Calculated properties

When Mo_Ga in wurtzite GaN (charge +2, spin 1/2, about Cs symmetry, nucleus: Ga with 4 N at 1.92 to 2.03 Å, 3.27 Å from the atom with the most spin) is calculated with hybrid DFT (HSE06) (remark: the isotropic part lacks core polarization), the principal ⁶⁹Ga hyperfine value (smallest in size) is 2.64 MHz, the principal ⁶⁹Ga hyperfine value (middle in size) is 3.95 MHz and the principal ⁶⁹Ga hyperfine value (largest in size) is 5.12 MHz.